[r2SCAN+rVV10] clean β-Si3N4(0001) slab, C atom (bonded to 3 H and C; 2.0 Å above the adsorbate-free surface's top heavy atom; one of 2 alike) of intact adsorbed AlEt3, coverage 0.67 per nm² (remark: the surface is metastable, as it has a lower form; at best metastable, as a reacted form is lower): shortest bond length C-H = 1.09 Å, longest bond length C-H = 1.13 Å, bond length C-C = 1.53 Å
[r2SCAN+rVV10] clean TiN(100), C atom (in C4H13N2Si; bonded to 3 H and N; one of 4 alike) of the adsorbed product of the step SiH(NMe2)3 → SiH(NMe2)2* + NMe2*, coverage 0.86 per nm² (remark: the program warned about the relaxation's electronic state; the product may have lower forms): shortest bond length C-H = 1.09 Å, longest bond length C-H = 1.10 Å, bond length C-N = 1.45 Å, height above the adsorbate-free surface's top heavy atom = 5.2 Å
[r2SCAN+rVV10] clean Ge(100)-p(2×2) with buckled dimers, C atom (bonded to 3 H and Al, and to Ge of the surface) of intact adsorbed AlMe3, coverage 0.78 per nm² (remark: at best metastable, as a reacted form is lower): shortest bond length C-H = 1.09 Å, longest bond length C-H = 1.10 Å, bond length C-Al = 2.29 Å, bond length C-Ge (to the surface) = 2.12 Å, height above the adsorbate-free surface's top heavy atom = 1.5 Å
[r2SCAN+rVV10] clean GaAs(110), C atom (bonded to 3 H and N; one of 6 alike) of intact adsorbed SiH(NMe2)3, coverage 0.74 per nm²: shortest bond length C-H = 1.09 Å, longest bond length C-H = 1.10 Å, bond length C-N = 1.46 Å, height above the adsorbate-free surface's top heavy atom = 4.0 Å